Calculated properties

DFT-PBE run on ordered NbAs0.5P0.5 (Imm2), (010) facet, 5.1 Å film finished: work function = 4.5 eV